Simulation summary

Task: estimate the DFT (r2SCAN) result for TbPtGe2 (space group Immm, #71).
Answer: energy of formation -0.95 eV/atom

Q: What does DFT (r2SCAN) give for CaCuGa (space group Imm2, #44)?
A: The energy of formation is -0.38 eV/atom.

Q: What does DFT (r2SCAN) give for Ba2MgCuZn2 (space group Ibam)?
A: The energy of formation is -0.09 eV/atom.

Task: estimate the DFT (r2SCAN) result for Y3UZr2N6 (space group C2/m).
Answer: energy of formation -1.89 eV/atom

Q: What does DFT (r2SCAN) give for NbV2Pt9 (space group P4/mmm, #123)?
A: The energy of formation is -0.57 eV/atom.

Task: estimate the r²SCAN+U result for ilmenite-type NiMnO3 (space group R-3).
Answer: energy of formation -1.66 eV/atom

Q: What does DFT (r2SCAN) give for BaRhIrP2 (space group I-4m2)?
A: The energy of formation is -1.05 eV/atom.

Q: What does DFT (r2SCAN) give for NbCoPd (space group Cmcm)?
A: The energy of formation is -0.23 eV/atom.

Q: What does DFT (r2SCAN) give for Y3Ag2Zn7 (space group R-3m, #166)?
A: The energy of formation is -0.34 eV/atom.

Q: What does DFT (r2SCAN) give for Ca2Cu3Si (space group P6_3/mmc, #194)?
A: The energy of formation is -0.26 eV/atom.

Task: estimate the DFT (r2SCAN) result for Ag3AuZn2 (space group C2/m, #12).
Answer: energy of formation -0.05 eV/atom

Task: estimate the r²SCAN+rVV10 result for SrYAuTe3 (space group P21/m).
Answer: energy of formation -1.38 eV/atom

Q: What does r²SCAN+rVV10 give for Y3Bi2Se (space group P-3m1, #164)?
A: The energy of formation is -1.42 eV/atom.

Task: estimate the DFT (r2SCAN) result for Mn2NbGa (space group Fm-3m).
Answer: energy of formation -0.19 eV/atom

Q: What does DFT (r2SCAN) give for CuP4N7 (space group Pmn2_1, #31)?
A: The energy of formation is -0.35 eV/atom.

Task: estimate the DFT (r2SCAN) result for Mg2CdAs2 (space group P3m1).
Answer: energy of formation -0.56 eV/atom